TASK run on O interstitial near the amorphous HfO2/amorphous In2O3 interface, 1.0 Å deep in a-In2O3 from interface 1, coordination 1 Hf + 2 In (q = +2), 2 Hf + 2 In (q = -2) (remark: one site in one model; shallow levels aren't counted; the defect moves or rebonds away from this site; its depth differs with its charge) finished: equilibrium charge state for EF = E_VBM of a-In2O3 = 2 e, q at EF = E_CBM of amorphous In2O3 = -2 e